1. CaIr2B2, (010)-oriented slab, about 9 Å thick: PBEsol N(E) within ~0.2 eV of EF 0.404 states/eV per atom
2. Pb2STe(001) surface in C2/m, 14.3 Å film: PBEsol conduction band minimum below the vacuum level 3.66 eV
3. Pd5O8 in F-43m: PBEsol mean atomic volume 12.6 Å^3/atom
4. MgZnSi2P4 in I-4, Se substitutional on P, 1 in 16: BEEF-vdW (remark: doubtful: it includes the strain energy of another functional's geometry) ΔE_sub 0.85 eV
5. KSnSb in P6_3mc, neutral Sb interstitial, 24-atom cell: r2SCAN0 (remark: doubtful) M_tot per cell 0.500 μ_B, largest atomic spin magnetic moment 0.142 μ_B
6. HfZr11Al12 in Imm2: BEEF-vdW N(E) within ~0.4 eV of EF 0.803 states/eV per atom
7. Hf3Co2Zn3 in P-62m: PBEsol mean atomic volume 15.7 Å^3/atom
8. PtTe5 in Cmmm: r2SCAN+SOC (remark: doubtful: it includes the strain energy of another functional's geometry) enthalpy of formation -0.12 eV per atom